Calculated properties

orthorhombic Ca$_{3}$Sn$_{2}$O$_{7}$ (Cmc2$_{1}$, orthorhombic) | DFT-r2SCAN | average phonon frequency of the Ca atoms 223 cm-1 | average phonon frequency of the Sn atoms 216 cm-1 | average phonon frequency of the O atoms 409 cm-1
triclinic C$_{20}$H$_{20}$MnN$_{2}$O$_{8}$ (P-1, triclinic) | r²SCAN+rVV10 | average phonon frequency of the N atoms 707 cm-1 | average phonon frequency of the H atoms 1674 cm-1 | average phonon frequency of the Mn atoms 178 cm-1 | average phonon frequency of the C atoms 870 cm-1 | average phonon frequency of the O atoms 482 cm-1
rhombohedral Cs$_{2}$LiScCl$_{6}$ (R-3m, rhombohedral) | r²SCAN+rVV10 | average phonon frequency of the Cs atoms 57 cm-1 | average phonon frequency of the Li atoms 235 cm-1 | average phonon frequency of the Sc atoms 232 cm-1 | average phonon frequency of the Cl atoms 153 cm-1
rhombohedral Mo$_{2}$O$_{3}$ (R-3c, rhombohedral) | r²SCAN+U | average phonon frequency of the Mo atoms 217 cm-1 | average phonon frequency of the O atoms 456 cm-1